Computed values

- amorphous InGaZnO4, O atom (bonded to 3 In and 1 Zn; 2.80 Å from the defect) at an O vacancy holding two H (charge +2; as one H on metal and a hydroxyl; the missing O was bonded to 3 In and 1 Ga; nearest metals In at 2.1 Å, In at 2.2 Å, Ga at 2.3 Å, In at 2.4 Å and Ga at 3.4 Å): HSE06 on r2SCAN geometries (remark: such values missed their lab check; a learned potential made the glass; the sign means little, as η is near 1) ¹⁷O QCC (C_Q) 1.13 MHz